DFT results

r2SCAN, initial state alone gives Hg₃ZnS₄ (P-43m) (element: Zn) a mean initial-state estimate of the Zn 2p3/2 binding energy of 1019.99 eV and a range of the initial-state estimates of Zn 2p3/2 over the sites of 0.00 eV.